Sb₂Te₃, neutral Te antisite on the Sb site in a sheet, 35-atom host supercell by WC -> calculated widest gap near the Fermi level 0.503 eV, calculated gap between filled and empty levels 0.000 eV
tetragonal SiS₂ (I4̄2d, tetragonal), (110) slab, t_film = 11.7 Å by PBEsol -> mean distance to the nearest neighbour 2.093 Å, distance between the film's outermost nuclei 11.28 Å, shortest distance between two atoms 1.947 Å
LaPt₂Si₂ (I4/mmm, tetragonal) by r2SCAN -> density of states within about 0.4 eV of the Fermi level 0.556 states/eV per atom
Zn3Al2N4 (C2/c) by PET-OMAD-S+D3(BJ) (machine-learned potential) -> energy of formation -0.56 eV per atom
LaYAl₂O₆ (R32, rhombohedral) by PBE -> lattice constant a 5.364 Å, lattice constant c 13.01 Å
Mg₂Pb (Fm3̄m, cubic), (111) slab, t_film = 12.0 Å by PW91 (remark: doubtful: it includes the strain energy of another functional's geometry) -> surface energy 0.39 J/m²
Ta₂NbN₃, slab cut parallel to the (101̄0) plane, ca. 14 Å thick, in the ordered crystal's own setting by RPBE -> work function 4.26 eV
CoNi₂Al₃ (Cmmm, orthorhombic), (100) slab, t_film = 4.0 Å by PBE -> density of states within about 0.2 eV of the Fermi level 0.802 states/eV per atom
GeSiO₄ (Cmmm, orthorhombic), (010) slab, t_film = 15.3 Å by PET-OMat-S (machine-learned potential) -> surface energy 0.92 J/m²
ZrSnS₄ (P2/m, monoclinic), two-dimensional crystal, 2L by optB88-vdW -> electron affinity 6.69 eV
FeCoNi (I4mm) by SevenNet-0 (machine-learned potential) (remark: doubtful: it relaxed to a cell whose proportions differ from the given one's by over 8%; without LO-TO splitting) -> top optical phonon 239 cm⁻¹
CsNiCl3-type CsCdBr₃, (101̄0) slab, t_film = 19.8 Å by revTPSS -> ionization potential 5.84 eV
Fe₃Al (Fm3̄m, cubic) by PBEsol -> lattice constant a 5.660 Å [lab value: a = 5.789 Å (DO3, 298 K)]
HfTaNbC₃ (Imm2, orthorhombic) by r2SCAN+SOC (remark: doubtful: it includes the strain energy of another functional's geometry) -> energy of formation -0.88 eV per atom
C54 TiGe₂ (Fddd, orthorhombic), (100) slab, t_film = 5.1 Å by PBE -> density of states within about 0.2 eV of the Fermi level 0.502 states/eV per atom
NiSi (Pmmn, orthorhombic), (010) slab, t_film = 8.2 Å by PBE -> density of states within about 0.2 eV of the Fermi level 0.315 states/eV per atom
SrAg₂Hg (Cmcm, orthorhombic), (001) slab, t_film = 11.3 Å by r2SCAN -> density of states within about 0.2 eV of the Fermi level 0.502 states/eV per atom
MnHfO₃ (R3c, rhombohedral), neutral Cu in an interstitial position, 40-atom host supercell by HSE03 -> calculated gap between filled and empty levels 1.145 eV, net spin moment of the cell 1 μB, largest spin moment on one atom 4.013 μB
Cs₃SnPb₂Br₉ (P3̄m1, trigonal) by vdW-DF-C09 -> mean electron mass 0.15 electron masses
AuGe₂, slab cut parallel to the (311) plane, t ≈ 8 Å, outermost Ge atoms replaced with In by PBEsol -> work function 4.25 eV
HfMoCN (P3m1, trigonal), (112̄0) slab, t_film = 4.5 Å by LDA -> work function 3.70 eV
CoAg₃ (Pm3̄m, cubic) by MACE-MPA-0 (machine-learned potential) (remark: not the ground state) -> shear modulus (Hill average) 35.52 GPa, Young's modulus (Hill average) 95.29 GPa, highest zone-centre vibration of the computed cell 165.3 cm⁻¹, energy of mixing from Ag and Co in the Fm-3m structure 347.4 meV/atom, Poisson's ratio (Hill average) 0.341, longitudinal speed of sound in a polycrystal 3.913 km/s
Zr3C2 (R3m) by PBEsol -> energy of formation -0.79 eV per atom
berndtite (SnS₂) (P3̄m1, trigonal), two-dimensional crystal, 2L by HSE06 -> ionization potential 7.32 eV [lab value: SnS2 (P-3m1): ionisation energy 6.44 eV (single crystal, 300 K, slight surface contamination, possible band bending, XPS)]
Cr₂Tl (I4/mmm, tetragonal), neutral Tl antisite on the Cr site, 27-atom host supercell by r2SCAN -> density of states within about 0.4 eV of the Fermi level 0.816 states/eV per atom
SiSn (Pmm2, orthorhombic), (100) slab, 6.4 Å film with H-terminated surfaces by PBE -> distance between the film's outermost nuclei other than H 4.482 Å, shortest distance between two atoms other than H 2.352 Å
InGaSe3 (R3m), sheet, 1 layer by PBE+D3(BJ) -> energy of formation -0.46 eV per atom
Y₂SSe₂ (P6̄m2, hexagonal), (112̄0) slab, t_film = 8.8 Å by HSE06@PBE -> calculated smallest direct gap 1.877 eV
ω-Ti by PBEsol -> lattice constant a 4.515 Å, lattice constant c 2.800 Å, density 4.825 g/cm³, mean distance to the nearest neighbour 2.671 Å, shortest distance between two atoms 2.607 Å [lab value: a = 4.625, c = 2.813 Å (ω); Ti (α (hcp), P63/mmc): density 4.508 g/cm³ (298 K)]
Rb₂S, slab cut parallel to the (111) plane, thickness t ≈ 9 Å by HSE06@PBE -> ionization potential 3.62 eV
Sc₆GaTe₂ (P6̄2m, hexagonal), neutral Te vacancy, 27-atom host supercell by PBEsol -> mean outward shift of the defect site's first shell of neighbours -0.019 Å, largest shift of a host atom 0.195 Å
Y2ScAlN4 (I4/mmm) by PET-OMat-S+D3(BJ) (machine-learned potential) (remark: doubtful: the cell and its end members may not have kept one structure) -> energy of mixing from YScN2 and YAlN2 in the P4/mmm structure 6.017 meV/atom